Computed values

Calculations on Sc3Ru intermetallic (space group Immm) with r2SCAN yield an average QTAIM atomic volume of Sc of 15.6 Å^3 and an average QTAIM atomic volume of Ru of 34.7 Å^3.
With r2SCAN, we obtain for YAg5Ga7 intermetallic (space group Imm2) an average QTAIM atomic volume of Y of 17.3 Å^3, an average QTAIM atomic volume of Ag of 18.5 Å^3 and an average QTAIM atomic volume of Ga of 17.7 Å^3.
Calculations on the scandium vanadium carbide Sc2VC3 (space group Pbam) with r2SCAN yield an average QTAIM atomic volume of Sc of 9.6 Å^3, an average QTAIM atomic volume of V of 8.9 Å^3 and an average QTAIM atomic volume of C of 13.5 Å^3.
Calculations on the magnesium platinum tantalum oxide MgPtTaO6 (space group P42nm) with r2SCAN yield an average QTAIM atomic volume of Mg of 4.6 Å^3, an average QTAIM atomic volume of Pt of 11.7 Å^3, an average QTAIM atomic volume of Ta of 9.1 Å^3 and an average QTAIM atomic volume of O of 12.5 Å^3.
Calculations on CaLaCuSeS2 (space group Cmcm) with r2SCAN yield an average QTAIM atomic volume of Ca of 14.5 Å^3, an average QTAIM atomic volume of La of 21.0 Å^3, an average QTAIM atomic volume of Cu of 14.1 Å^3, an average QTAIM atomic volume of Se of 32.4 Å^3 and an average QTAIM atomic volume of S of 30.8 Å^3.
With r2SCAN, we obtain for the tantalum manganese silicide TaMnSi (space group P-62m) an average QTAIM atomic volume of Ta of 14.4 Å^3, an average QTAIM atomic volume of Mn of 11.7 Å^3 and an average QTAIM atomic volume of Si of 15.9 Å^3.
Calculations on the lanthanum iron platinum silicide La2FePtSi4 (space group Amm2) with r2SCAN yield an average QTAIM atomic volume of La of 21.2 Å^3, an average QTAIM atomic volume of Fe of 13.7 Å^3, an average QTAIM atomic volume of Pt of 22.9 Å^3 and an average QTAIM atomic volume of Si of 18.4 Å^3.
Calculations on the barium tin ruthenium oxide BaSnRuO6 (space group P-31c) with r2SCAN yield an average QTAIM atomic volume of Ba of 25.9 Å^3, an average QTAIM atomic volume of Sn of 10.3 Å^3, an average QTAIM atomic volume of Ru of 9.5 Å^3 and an average QTAIM atomic volume of O of 15.7 Å^3.
Calculations on the copper zinc fluoride CuZnF5 (space group P21/c) with r2SCAN yield an average QTAIM atomic volume of Cu of 6.9 Å^3, an average QTAIM atomic volume of Zn of 9.0 Å^3 and an average QTAIM atomic volume of F of 12.9 Å^3.
With r2SCAN+rVV10, we obtain for the cesium thallium magnesium bromide Cs3Tl2MgBr9 (space group P-3m1) an average QTAIM atomic volume of Cs of 41.0 Å^3, an average QTAIM atomic volume of Tl of 22.6 Å^3, an average QTAIM atomic volume of Mg of 6.0 Å^3 and an average QTAIM atomic volume of Br of 39.4 Å^3.
Calculations on the lanthanum zirconium fluoride La6Zr8F47 (space group C2) with r2SCAN yield an average QTAIM atomic volume of La of 18.5 Å^3, an average QTAIM atomic volume of Zr of 11.8 Å^3 and an average QTAIM atomic volume of F of 15.7 Å^3.
With r2SCAN+rVV10, we obtain for TlCeP2Se6 (space group P21/c) an average QTAIM atomic volume of Tl of 30.3 Å^3, an average QTAIM atomic volume of Ce of 21.3 Å^3, an average QTAIM atomic volume of P of 14.6 Å^3 and an average QTAIM atomic volume of Se of 30.9 Å^3.
With r2SCAN, we obtain for Na2PbO2 (space group Pbcn) an average QTAIM atomic volume of Na of 9.0 Å^3, an average QTAIM atomic volume of Pb of 31.8 Å^3 and an average QTAIM atomic volume of O of 18.2 Å^3.
Calculations on the barium thorium uranium nitride Ba3Th2UN6 (space group C2/m) with r2SCAN yield an average QTAIM atomic volume of Ba of 25.3 Å^3, an average QTAIM atomic volume of Th of 19.7 Å^3, an average QTAIM atomic volume of U of 16.8 Å^3 and an average QTAIM atomic volume of N of 16.0 Å^3.
Calculations on Ti4TaCo5 intermetallic (space group P4/mmm) with r2SCAN yield an average QTAIM atomic volume of Ti of 9.9 Å^3, an average QTAIM atomic volume of Ta of 14.8 Å^3 and an average QTAIM atomic volume of Co of 16.3 Å^3.
With r2SCAN+rVV10, we obtain for AgPb2NpS5 (space group Cmc21) an average QTAIM atomic volume of Ag of 20.0 Å^3, an average QTAIM atomic volume of Pb of 24.6 Å^3, an average QTAIM atomic volume of Np of 18.1 Å^3 and an average QTAIM atomic volume of S of 26.1 Å^3.
With r2SCAN, we obtain for the cesium rubidium zinc fluoride Cs2RbZnF6 (space group Fm-3m) an average QTAIM atomic volume of Cs of 34.8 Å^3, an average QTAIM atomic volume of Rb of 22.8 Å^3, an average QTAIM atomic volume of Zn of 7.4 Å^3 and an average QTAIM atomic volume of F of 15.5 Å^3.
Calculations on Zr2Ta3Mo intermetallic (space group R-3m) with r2SCAN yield an average QTAIM atomic volume of Zr of 16.1 Å^3, an average QTAIM atomic volume of Ta of 21.3 Å^3 and an average QTAIM atomic volume of Mo of 22.2 Å^3.
With r2SCAN+rVV10, we obtain for K4N2Br3 (space group C2/c) an average QTAIM atomic volume of K of 21.9 Å^3, an average QTAIM atomic volume of N of 18.9 Å^3 and an average QTAIM atomic volume of Br of 46.5 Å^3.
Calculations on the bismuth manganese selenide Bi3MnSe6 (space group R3) with r2SCAN+rVV10 yield an average QTAIM atomic volume of Bi of 24.6 Å^3, an average QTAIM atomic volume of Mn of 11.6 Å^3 and an average QTAIM atomic volume of Se of 32.3 Å^3.
With r2SCAN+U, we obtain for Li2BaMnV2O8 (space group P-3) an average QTAIM atomic volume of Li of 3.1 Å^3, an average QTAIM atomic volume of Ba of 22.6 Å^3, an average QTAIM atomic volume of Mn of 9.7 Å^3, an average QTAIM atomic volume of V of 7.5 Å^3 and an average QTAIM atomic volume of O of 15.1 Å^3.
With r2SCAN+rVV10, we obtain for Y2CuInTe4 (space group Cmcm) an average QTAIM atomic volume of Y of 16.4 Å^3, an average QTAIM atomic volume of Cu of 16.0 Å^3, an average QTAIM atomic volume of In of 28.1 Å^3 and an average QTAIM atomic volume of Te of 40.9 Å^3.
With r2SCAN+rVV10, we obtain for RbUOCl4 (space group C2/m) an average QTAIM atomic volume of Rb of 26.9 Å^3, an average QTAIM atomic volume of U of 16.8 Å^3, an average QTAIM atomic volume of O of 16.1 Å^3 and an average QTAIM atomic volume of Cl of 31.6 Å^3.
With r2SCAN, we obtain for Sr2YSbO6 (space group R-3) an average QTAIM atomic volume of Sr of 16.9 Å^3, an average QTAIM atomic volume of Y of 11.8 Å^3, an average QTAIM atomic volume of Sb of 8.7 Å^3 and an average QTAIM atomic volume of O of 14.5 Å^3.
With r2SCAN, we obtain for Sc2RuGa intermetallic (space group P4/mmm) an average QTAIM atomic volume of Sc of 10.8 Å^3, an average QTAIM atomic volume of Ru of 24.6 Å^3 and an average QTAIM atomic volume of Ga of 23.8 Å^3.
Calculations on C8H8Cl2O4S (space group P-1) with r2SCAN+rVV10 yield an average QTAIM atomic volume of C of 7.0 Å^3, an average QTAIM atomic volume of H of 5.3 Å^3, an average QTAIM atomic volume of O of 16.6 Å^3, an average QTAIM atomic volume of S of 25.2 Å^3 and an average QTAIM atomic volume of Cl of 30.2 Å^3.
With r2SCAN, we obtain for the hafnium oxide Hf6O (space group P-31m) an average QTAIM atomic volume of Hf of 21.0 Å^3 and an average QTAIM atomic volume of O of 10.1 Å^3.
Calculations on ScZrFeIr (space group F-43m) with r2SCAN yield an average QTAIM atomic volume of Sc of 10.0 Å^3, an average QTAIM atomic volume of Zr of 13.4 Å^3, an average QTAIM atomic volume of Fe of 16.8 Å^3 and an average QTAIM atomic volume of Ir of 26.1 Å^3.
With r2SCAN, we obtain for the ytterbium iridium silicide YbIr6Si4 (space group P-6m2) an average QTAIM atomic volume of Yb of 14.0 Å^3, an average QTAIM atomic volume of Ir of 18.6 Å^3 and an average QTAIM atomic volume of Si of 8.9 Å^3.
Calculations on Ni2AuSn4 intermetallic (space group R-3m) with r2SCAN yield an average QTAIM atomic volume of Ni of 14.4 Å^3, an average QTAIM atomic volume of Au of 23.9 Å^3 and an average QTAIM atomic volume of Sn of 21.3 Å^3.
With r2SCAN+rVV10, we obtain for C20H6F12O12S4 (space group P-1) an average QTAIM atomic volume of C of 8.5 Å^3, an average QTAIM atomic volume of H of 5.7 Å^3, an average QTAIM atomic volume of O of 16.5 Å^3, an average QTAIM atomic volume of S of 5.4 Å^3 and an average QTAIM atomic volume of F of 14.7 Å^3.
Calculations on the strontium palladium oxide Sr3Pd16O32 (space group P-1) with r2SCAN yield an average QTAIM atomic volume of Sr of 19.1 Å^3, an average QTAIM atomic volume of Pd of 11.4 Å^3 and an average QTAIM atomic volume of O of 11.6 Å^3.